First-principles data

crystal & system & method & remark & result \\
\hline
Si(111) surface with each topmost Si atom bonded to one H atom & etch step (*Si)3Si• + CH3F(g) → (*Si)3SiF + CH3(g) (the dangling bond taking F from CH3F), cell area 1.15 nm² & transition-state theory on HSE06-D3(BJ)//r²SCAN+rVV10 with a CCSD(T) cluster correction & this method missed its lab check on barriers; semilocal DFT tends to lower or remove radicals' barriers & log10 of the forward rate per vacant site (s⁻¹) from the gas at a reactant partial pressure of 1 Torr and 25 °C -12.1; log10 of the forward rate per vacant site (s⁻¹) from the gas at a reactant partial pressure of 1 Torr and 250 °C -5.0; log10 of the forward rate per vacant site (s⁻¹) from the gas at a reactant partial pressure of 1 Torr and 600 °C -0.9; log10 k (k in s⁻¹, reaction from the adsorbed state, 25 °C) -4.8 \\
α-quartz SiO2(0001) with 9.7 geminal silanols per nm² & etch step (*O)2Si(OH)2 + H2O(g) → (*O)Si(OH)3 + *OH (H2O breaking the Si-O back bond), 1.44 nm² cell & transition-state theory on r²SCAN+rVV10 & this method missed its lab check on barriers & base-10 logarithm of the forward rate per unoccupied site in s⁻¹, from the gas at 1 Torr, 25 °C -20.9; base-10 logarithm of the forward rate per unoccupied site in s⁻¹, from the gas at 1 Torr, 250 °C -11.1; base-10 logarithm of the forward rate per unoccupied site in s⁻¹, from the gas at 1 Torr, 600 °C -5.8; log10 of the surface reaction rate constant in s⁻¹ at 25 °C, from the adsorbed state -18.6; log10 of the surface reaction rate constant in s⁻¹ at 250 °C, from the adsorbed state -5.4; log10 of the surface reaction rate constant in s⁻¹ at 600 °C, from the adsorbed state 1.6 \\